H-covered Si(001)-2×1 with rebonded SB steps, reaction Si2H6(g) + H* → Si2H5* + H2(g) (exchange with a surface group; the molecule's Si atom gives one of its own H atoms to the leaving group, and takes the surface's) at a surface Si atom that is rebonded to a step, 4.73 nm² cell; transition-state theory on HSE06-D3(BJ)//r2SCAN+rVV10 (remark: not checked against measurements); lg(k/s⁻¹), adsorbed state → TS, at 800 °C: 3.8; lg(k/s⁻¹), adsorbed state → TS, at 1000 °C: 5.4
polar Pca2_1 Hf0.5Zr0.5O2(001) slab between the (110) faces of two molybdenum electrodes shorted together, 8 cation planes thick, ordered alloy, bcc Mo strained to fit the film, abrupt single-domain model, polarization counted from cubic fluorite, with 1/2 O removed for each outermost cation at its top interface; LDA on r2SCAN+rVV10 geometries (remark: not checked against measurements; such voltages were far off in lab checks, mostly with the wrong sign); V_built-in (top-electrode minus bottom-electrode electron barrier, zero electric displacement): -0.27 V
gas-phase formation of Ti(C2H5)F3 and Al(C2H5)2F from TiF4 and Al(C2H5)3 via ligand exchange; PW6B95-D3(BJ)//ωB97X-D3(BJ) (remark: not checked against measurements); heat of reaction ΔH at 298 K: -27.2 kJ mol⁻¹
Ru(0001) (clean surface), tricarbonyl(2,3-dimethylbutadiene)ruthenium adsorbed on a full inhibitor layer of 3-hexyne (bound by hexyne → C6H9* + ½ H2; 3.2 per nm²), cell footprint 1.57 nm²; optB88-vdW//r2SCAN+rVV10 (remark: not checked against measurements); molecular ΔE_ads (negative for binding): -0.57 eV
Ir(111) with 1.0 Cl per nm² on its terrace, etch step *IrCl3 + *Cl → IrCl4(g) (the Ir is an adatom, and takes Cl from the terrace), 1.02 nm² cell; RPBE//r2SCAN+rVV10 (remark: not checked against measurements; the open-shell product is less sure); effective activation energy E_a,eff (largest uphill climb from any state to a later one, desorption included): 2.68 eV
CO⁺ + FeCl2(CO) + 2e⁻ fragmentation channel of gas-phase FeCl2(CO)2 under electron impact; r2SCAN-D4//ωB97X-D3(BJ) (remark: not checked against measurements); thermodynamic energy threshold E_thr at 0 K: 14.62 eV
amorphous SiO2 with 4.1 OH/nm², reaction O-H* + Ru(EtCp)2 → O-Ru(EtCp)* + EtCpH (Ru(EtCp)2 = bis(ethylcyclopentadienyl)ruthenium) at a full inhibitor layer of CF3COOH (bound by CF3COOH + OH* → C2O2F3* + H2O; 3.4 per nm²), cell footprint 1.45 nm²; rev-vdW-DF2//r2SCAN+rVV10 (remark: not checked against measurements; one patch of a glass that a learned potential made; the separated products may be too high; the slab has a lower form); net reaction energy with reactants and products at infinite separation: 2.36 eV
electron-induced loss of a singly charged oxygen cation from gas-phase ReO2 leaving neutral ReO and 2 free electrons; ωB97M-V//ωB97X-D3(BJ) (remark: not checked against measurements; a ground state's spin is unsure; lacks the spin-orbit correction); thermodynamic energy threshold E_thr at 0 K: 20.41 eV
NbAl3 (I4/mmm), F_i migration, highest saddle point for diffusion in the (001) plane, F coordinated by 2 Al; r²SCAN; vibrational quantum of F for the lower of two modes orthogonal to the reaction coordinate (rigid host): 15 meV; higher vibrational energy ħω of F perpendicular to the migration path (host atoms fixed): 77 meV
Hf0.5Zr0.5O2:Ga (Pca2₁, 6.25% cation-site substitution, 1.56% of O sites vacant for charge balance), (001) film, -2% epitaxial strain, one Hf15Zr15Ga2O63 SQS supercell; r2SCAN+rVV10; V per cation: 32.43 Å^3; mean polar off-site displacement of the anion sublattice from fluorite: 0.262 Å; mean of the two in-plane normal stresses (positive in tension): -9.5 GPa
O vacancy with added F near the amorphous Al2O3/amorphous InGaZnO4 interface, 1.4 Å deep in a-Al2O3, measured from interface 2; r²SCAN (remark: one site in one model; a nearby site is lower; a lower state of another sort isn't counted; a lower structure may be missing; not checked against measurements); E_b(F) at E_F = E_V of a-InGaZnO4 (vs. free F atom, E_b > 0 means bound): 4.11 eV; binding energy of F relative to a free F atom (positive if bound), Fermi level at midgap of amorphous InGaZnO4: 4.86 eV; F binding energy with E_F at the conduction band edge of a-InGaZnO4 (free-atom reference, positive = bound): 5.62 eV
the gas-phase dissociative electron attachment e⁻ + SiHCl → SiH⁻ + Cl; CCSD(T)//ωB97X-D3(BJ) (remark: not checked against measurements); thermodynamic energy threshold E_thr at 0 K: 3.13 eV
2×1-reconstructed Si(001), otherwise H-terminated, reaction SiHCl3(g) → SiHCl2* + Cl* (dissociative adsorption; SiHCl2 goes to the Ge atom and Cl to the Si atom) at neighbouring atoms of two dimers in one row (bare Si and bare Ge), cell cross-section 2.36 nm² parallel to the surface; HSE06-D3(BJ)//r2SCAN+rVV10 (remark: not checked against measurements); binding energy before reaction (negative if bound): -0.59 eV; reaction energy ΔE, separated reactants → product: -2.55 eV
2×1-reconstructed Ge(001), otherwise H-terminated, reaction SiHCl3(g) → SiCl3* + H* (dissociative adsorption) at the two atoms of one dimer (bare Ge and bare Ge), cell cross-section 2.56 nm² parallel to the surface; RPBE//r2SCAN+rVV10 (remark: not checked against measurements); binding energy before reaction (negative if bound): 0.26 eV; reaction energy ΔE, separated reactants → product: -0.81 eV
isolated Cu atom on free-standing monolayer 1H-MoS2 stretched biaxially by 2%, with two closest-spaced S vacancies on opposite faces, as-landed position, N_sheet = 79 with PBC; r2SCAN+rVV10; HOMO level, with the atom-side vacuum level as zero: -5.32 eV; bottom empty electronic level, measured from the vacuum level on the side where the atom sits: -4.83 eV
Pt7Cu (Fm-3m); r2SCAN + SOC (remark: not checked against measurements); spin-summed Fermi surface area: 51.9 Å⁻²; ⟨v_F⟩: 4.66 ×10⁵ m/s; DOS at E_F: 1.20 states/(eV atom)
GaN (P63mc), growth-type intrinsic stacking fault (I1) on (0001), periodic images 49 Å apart; TASK on r2SCAN geometries (remark: not checked against measurements); computed BGN: 0.033 eV; ΔE_VBM (E_VBM minus that of the perfect crystal): 0.015 eV; conduction band offset relative to the perfect crystal (positive upward): -0.018 eV
RhSi (Pnma), N migration by the interstitial mechanism; r²SCAN (remark: not checked against measurements); migration energy for three-dimensional diffusion excluding zero-point energy: 1.71 eV; E_m (3D diffusion, with ZPE): 1.67 eV
gas-phase electron-impact dissociative ionization e + ScCl3(OH2) → ScCl2(OH2)⁺ + Cl + 2e; PBE0-D3(BJ)//ωB97X-D3(BJ) (remark: not checked against measurements); thermodynamic energy threshold E_thr at 0 K: 11.43 eV
β-Si3N4 (P63/m), interstitial Ti, charge +1, spin 3/2, about S6 symmetry, nucleus: N with 3 Si at 1.71 to 1.73 Å, 4.46 Å from the atom with the most spin, mean of 6 alike; PBEsol on HSE06 geometries; a_iso(¹⁴N): 0.60 MHz; nitrogen-14 anisotropic hyperfine parameter (A∥ − a)/2: 0.10 MHz; ¹⁴N quadrupole coupling constant e²qQ/h: -2.21 MHz; N↑ − N↓ in the atom's Voronoi cell: 0.003 electrons
4H-SiC (P63mc), point defect W_i, 4H polytype, charge +3, spin 1/2, about Cs symmetry, nucleus: Si with 3 C at 1.75 to 1.91 Å and 1 W at 2.25 Å, 2.25 Å from the atom with the most spin; r2SCAN on HSE06 geometries; N↑ − N↓ in the atom's Voronoi cell: -0.005 electrons
isolated neutral Cl–Cs atom pair, state: lowest found, energy reference: free atoms; scalar-relativistic PBE0 (remark: not checked against measurements); V(r = 0.6 Å): 964.9 eV; V(r = 0.7 Å): 584.9 eV; V(r = 0.8 Å): 379.7 eV; V(r = 0.9 Å): 257.2 eV; V(r = 1 Å): 177.7 eV; V(r = 1.1 Å): 123.4 eV
amorphous form of InGaZnO4, Ga atom (bonded to 5 O; to 4 O without the defect; 2.48 Å from the defect) at interstitial H (charge -1; as a hydroxyl; nearest metals Zn at 2.3 Å, Ga at 2.5 Å, Zn at 2.8 Å, Ga at 2.9 Å and Ga at 3.2 Å); r²SCAN (remark: not checked against measurements; a learned potential made the glass; it may ionize in a larger cell; metals trap two of the electrons, and in HSE06 such forms are almost never as stable as charge +1; includes a lasting rearrangement of the glass; without the cell's charged background, about 0.2 eV higher per unit of positive charge; with the core hole its sign may differ); initial-state Ga 1s core-level binding energy shift relative to the Ga average in the defect-free film: 0.06 eV; initial-state chemical shift of the Ga 1s XPS binding energy from the same atom's defect-free value: 0.00 eV
polar Pca2₁ phase of Hf0.5Zr0.5O2 with 6.25 cat.% Ge, single-domain (111) epitaxial film at -1% in-plane biaxial strain, single Hf15Zr15Ge2O64 SQS, 1 ∥ long axis, 3 ∥ polarization defined relative to the fluorite phase; DFT-LDA (remark: not checked against measurements); e33: -2.07 C/m2; e31: -1.75 C/m2; e32: -1.88 C/m2; e15: -0.28 C/m2; e24: 0.91 C/m2